Calculated properties

Li2ZnSnS2Se2 in No. 5; TASK; electron effective mass: 0.34 electron masses
PbB2HfO6 in R-3; DFT (PBEsol); electron effective mass: 0.68 electron masses
Sr3Sc2O5S in No. 123; DFT-LDA; electron effective mass: 0.58 electron masses
Pb2AlNbO6 in Fm-3m; LAK (remark: doubtful); electron effective mass: 1.46 electron masses